Calculated properties

Crystal & Case & Functional & Remark & Initial-state contribution to the O 1s binding energy shift from the average over O atoms in the defect-free film [eV] & Initial-state chemical shift of the O 1s XPS binding energy from the same atom's defect-free value [eV] \\
\hline
amorphous InGaZnO₄ quenched at 3 K/ps & O atom (of a hydroxyl; neighbours In at 2.11 Å (which has 6 O), In at 2.14 Å (6 O); H at 0.980 Å; 0.98 Å from the defect) at interstitial H (charge +1; as a hydroxyl; nearest metals In at 2.6 Å, Zn at 2.6 Å, In at 2.6 Å, Ga at 2.7 Å and Zn at 2.9 Å) & DFT (r2SCAN) & not checked against measurements; a learned potential made the glass; includes a lasting rearrangement of the glass; without the cell's charged background, about 0.2 eV higher per unit of positive charge; with the core hole its sign may differ & 0.44 & 0.87 \\